Task: estimate the DFT-r2SCAN result for PaSc2Os3 (P-3m1).
Answer: permittivity at 633 nm (ε1) 9.9 and permittivity at 633 nm (ε2) 23

Task: estimate the DFT-r2SCAN result for ScAu4Zn2Al (R-3m).
Answer: permittivity at 633 nm (ε1) -12 and permittivity at 633 nm (ε2) 16